DFT results

isotropic Eliashberg theory in PBEsol gives ordered RaSr0.5Ca0.5 in F-43m, #216 a superconducting temperature by isotropic Eliashberg theory of 0.0 K.